Computed values

bare W(110) slab, reaction [C5H14NSi]* + Hf(OiPr)4 → OiPr* + [C5H14NSi]Hf(OiPr)3* (Hf(OiPr)4 = tetraisopropoxohafnium) at a full inhibitor layer of (dimethylamino)trimethylsilane (bound by SiMe3(NMe2) → SiC5H14N* + ½ H2; 2.0 per nm²), lateral cell area: 1.48 nm² by optB88-vdW//r2SCAN+rVV10 (remark: not checked against measurements) => ΔETS (vs. separated reactants) 1.36 eV, Ea from the adsorbed state 2.46 eV, final-state energy with products adsorbed, relative to reactants at infinite separation -0.09 eV
bare Ru(0001), reaction Hf(NMe2)4 → Hf(NMe2)3* + NMe2* (Hf(NMe2)4 = tetrakis(dimethylamido)hafnium) at a full inhibitor layer of ethanethiol (bound by EtSH → C2H5S* + ½ H2; 6.3 per nm²), less one molecule per cell,, 1.57 nm² cell by r2SCAN+rVV10 (remark: not checked against measurements; a structure isn't fully relaxed; from a constrained structure, not a true saddle; the inhibitors move aside, over an unknown barrier) => ΔETS (vs. separated reactants) 2.74 eV, Ea from the adsorbed state 3.40 eV, change in transition-state energy on inhibition, inhibited minus uninhibited, most favourable site on each surface 5.94 eV
bare Cu(111) slab, reaction HfCp(NMe2)3 → C11H22HfN3* + H* (by C-H scission; HfCp(NMe2)3 = (cyclopentadienyl)tris(dimethylamido)hafnium) at a full inhibitor layer of methanesulfonic acid (bound by MeSO3H → CH3SO3* + ½ H2; 5.4 per nm²), less one molecule per cell,, lateral cell area: 1.48 nm² by r2SCAN+rVV10 (remark: not checked against measurements; an unconfirmed saddle; the inhibitors move aside, over an unknown barrier; the reference layer relaxed to a lower form) => ΔETS (vs. separated reactants) -0.20 eV, Ea from the adsorbed state 0.66 eV, change in transition-state energy on inhibition, inhibited minus uninhibited, most favourable site on each surface 0.45 eV
amorphous Al2O3 with 7.2 OH/nm², reaction O-H* + MoOF4 → O-MoOF3* + HF, lateral cell area: 1.11 nm² by HSE06-D3(BJ)//r2SCAN+rVV10 (remark: r2SCAN+rVV10 missed its lab check on barriers; one patch of a glass that a learned potential made; other bonds change too; the slab has a lower form) => ΔETS (vs. separated reactants) -1.32 eV
amorphous HfO2 with 6.7 OH/nm², reaction Hf(NMe2)4 → HfC8H24N4(H)* (in which the surface's O-H bond parts, with what it took from the surface in brackets; Hf(NMe2)4 = tetrakis(dimethylamido)hafnium) at a full inhibitor layer of benzenethiol (bound by PhSH + OH* → C6H5S* + H2O; 4.2 per nm²), less one molecule per cell,, lateral cell area: 1.19 nm² by optB88-vdW//r2SCAN+rVV10 (remark: not checked against measurements; an unconfirmed saddle; one patch of a glass that a learned potential made) => ΔETS (vs. separated reactants) -0.97 eV, Ea from the adsorbed state 0.19 eV, change in transition-state energy on inhibition, inhibited minus uninhibited, most favourable site on each surface 1.31 eV
amorphous SiO2 with 4.1 OH/nm², reaction OH* + MeSH → SMe* + H2O (MeSH = methanethiol), lateral cell area: 1.45 nm² by ωB97M-V//r2SCAN+rVV10 with a CCSD(T) cluster correction (remark: r2SCAN+rVV10 missed its lab check on barriers; one patch of a glass that a learned potential made; the reference surface relaxed to a lower form; the slab has a lower form) => ΔETS (vs. separated reactants) 1.44 eV
amorphous Si3N4 with 4.3 NH2 and 4.3 NH per nm², reaction N-H* + Ru(EtCp)(NC4H4) → N-Ru(EtCp)* + pyrrole (Ru(EtCp)(NC4H4) = (ethylcyclopentadienyl)(pyrrolyl)ruthenium) at a full inhibitor layer of acetic acid (bound by AcOH + NH2* → C2H3O2* + NH3; 4.3 per nm²), 1.16 nm² cell by r2SCAN+rVV10 (remark: not checked against measurements; its edge-sharing tetrahedra may be unusually reactive; one patch of a glass that a learned potential made; the slab has a lower form) => ΔETS (vs. separated reactants) 1.34 eV, Ea from the adsorbed state 2.20 eV, change in transition-state energy on inhibition, inhibited minus uninhibited, most favourable site on each surface 1.07 eV, final-state energy with products adsorbed, relative to reactants at infinite separation 0.72 eV, overall energy change of reaction from isolated reactants to isolated products 1.87 eV
organosilicate glass (SiCOH) with CH3/Si = 2/3 (Si27C18O45H54 model), reaction Si-O + H2O → Si-OH + H-O of one molecule with one Si-O bond, lowest located in a site search for this bond type by rev-vdW-DF2 on r2SCAN+rVV10 geometries (remark: barely checked against measurements; the glass is a bond-switching model; probably about 0.2 eV too low, to judge by coupled cluster on molecules) => E(TS) − E(free molecule) − E(empty glass) 0.86 eV